First-principles data

baddeleyite-type HfO2, nearest-neighbor W_Hf–Sr_Hf pair, charge -2, spin 1, about C1 symmetry, nucleus: Hf with 7 O at 1.95 to 2.35 Å, 3.43 Å from the atom with the most spin
functional: PBEsol on HSE06 geometries
remark: hardly checked against measurements for such a metal; the isotropic part lacks core polarization
¹⁷⁷Hf isotropic hyperfine parameter a_iso: 4.62 MHz
dipolar ¹⁷⁷Hf hyperfine coupling constant T (A∥ = a_iso + 2T): 0.60 MHz